First-principles data

At the DFT (LDA) level, δ-titanium(III) nitride shows a density of states at the Fermi level of 0.410 states/eV per atom and a mean Fermi velocity of 7.286 10⁵ m/s.
According to DFT (r2SCAN), a thin (110)-oriented layer of MgTiAgTl (thickness of about 10 Å, with substitution of the outermost Tl by Ga) (remark: doubtful) has a density of states at the Fermi level of 0.548 states/eV per atom.
According to r2SCAN+rVV10, the (010) face of ordered NiGe$_{0.5}$Si$_{0.5}$ (Pmc2$_{1}$) (16.9 Å thick film) has a density of states at the Fermi level of 0.432 states/eV per atom.
At the PW91 level, InGaAsSb (R3m) shows a density of states at the Fermi level of 0.098 states/eV per atom.
According to RPBE, the (111) surface of W (Im-3m) (21.1 Å film) has a density of states at the Fermi level of 0.385 states/eV per atom.
According to PBE+D3(BJ), a 2D sheet of ScSbSTe$_{2}$ (R3m) (3 layers thick) has a density of states at the Fermi level of 0.228 states/eV per atom.
According to DFT-PBE, rock-salt columbium carbide has a density of states at the Fermi level of 0.375 states/eV per atom and a mean Fermi velocity of 8.016 10⁵ m/s.
At the DFT (r2SCAN) level, the (100) face of PtNiGeSi (Pmn2$_{1}$) (5.3 Å thick film) shows a density of states at the Fermi level of 0.458 states/eV per atom.
At the PBE+D3(BJ) level, a 2D sheet of SbGaSe$_{2}$Te (R3m) (3 layers thick) shows a density of states at the Fermi level of 0.140 states/eV per atom.
At the DFT (LDA) level, a (001) film of W2Re (about 13 Å thick ({110} on the underlying cubic axes), with Nb for the outermost W) shows a density of states at the Fermi level of 0.854 states/eV per atom.
According to DFT-PBEsol, the (001) face of r-TiAl$_{2}$ (12.1 Å thick film) has a density of states at the Fermi level of 0.385 states/eV per atom.
According to DFT-PBE, the (010) surface of CdIn (Cmmm) (4.7 Å film) (remark: doubtful) has a density of states at the Fermi level of 0.686 states/eV per atom.
At the rVV10 level, a 2D sheet of NbSnSeS$_{3}$ (Pm) (2 layers thick) shows a density of states at the Fermi level of 0.477 states/eV per atom.
At the vdW-DF-cx level, AgSi$_{4}$ (Fmmm) shows a density of states at the Fermi level of 0.289 states/eV per atom.
According to DFT (r2SCAN), δ′-dititanium nitride has a density of states at the Fermi level of 0.410 states/eV per atom.
According to DFT-PBE, the (010) face of ZrNb$_{2}$ (Fmmm) (9.9 Å thick film) (remark: doubtful) has a density of states at the Fermi level of 1.551 states/eV per atom.
According to PBEsol+SOC, the (110) face of RuCuAl$_{2}$ (P4/mmm) (10.7 Å thick film) (remark: doubtful) has a density of states at the Fermi level of 0.361 states/eV per atom.
At the DFT-PBE level, a thin (001)-oriented layer of CoSi (cobalt monosilicide) (thickness of about 9 Å, with substitution of the outermost Co by Ru) shows a density of states at the Fermi level of 0.574 states/eV per atom.
According to DFT-PBEsol, the (110) face of ScTaRu$_{2}$ (Fm$\bar{3}$m) (4.4 Å thick film) (remark: doubtful) has a density of states at the Fermi level of 0.502 states/eV per atom.
According to rev-vdW-DF2, a sheet of VSeTe (P-3m1) (1 layer) has a density of states at the Fermi level of 0.297 states/eV per atom, a spin polarisation near the Fermi level of -8.45 % and a largest spin moment on one atom of 0.897 μB.
At the DFT-PBE level, the (0001) face of TiGe (P6$_{3}$/mmc) (12.7 Å thick film) shows a density of states at the Fermi level of 0.404 states/eV per atom.
At the DFT (LDA) level, the (110) face of RuCoGa$_{2}$ (P4/mmm) (6.2 Å thick film) shows a density of states at the Fermi level of 1.271 states/eV per atom.
According to DFT (LDA), the (010) surface of AgSe (C2/c) (6.2 Å film) has a density of states at the Fermi level of 0.897 states/eV per atom.
At the DFT-PBE level, the (001) face of TiWO$_{4}$ (P$\bar{4}$2$_{1}$m) (11.6 Å thick film) shows a density of states at the Fermi level of 0.514 states/eV per atom.
At the PBE+D3(BJ) level, a 2D sheet of TlGaTeS (R3m) (1L) shows a density of states at the Fermi level of 0.254 states/eV per atom.
At the DFT (LDA) level, the (111) surface of NiSi2 (Fm-3m) (6.2 Å film) shows a density of states at the Fermi level of 0.580 states/eV per atom.
According to PBE+D3(BJ), a 2D sheet of ordered W$_{0.5}$Mo$_{0.5}$Te$_{2}$ (Pmn2$_{1}$) (4 layers thick) has a density of states at the Fermi level of 0.226 states/eV per atom.
According to RPBE, a (001) film of PdAg2 (about 9 Å thick ({110} on the underlying cubic axes)) has a density of states at the Fermi level of 0.260 states/eV per atom.
According to DFT-PBE, the (11$\bar{2}$0) face of TiCrSe$_{2}$ (P$\bar{3}$m1) (7.1 Å thick film) has a density of states at the Fermi level of 0.470 states/eV per atom, a spin polarisation near the Fermi level of -1.98 % and a largest spin moment on one atom of 3.804 μB.
At the DFT (r2SCAN) level, the (010) face of HgPb$_{2}$Sn (Cm) (3.4 Å thick film) (remark: doubtful) shows a density of states at the Fermi level of 0.379 states/eV per atom.
At the PBE+D3(BJ) level, a 2D sheet of MgP$_{2}$TiS$_{6}$ (C2) (2 layers thick) (remark: not the ground state) shows a density of states at the Fermi level of 0.334 states/eV per atom, a spin polarisation near the Fermi level of 47.58 % and a largest spin moment on one atom of 1.104 μB.
According to revPBE, the (11$\bar{2}$0) face of TaMoCN (P3m1) (4.4 Å thick film) (remark: doubtful) has a density of states at the Fermi level of 0.377 states/eV per atom.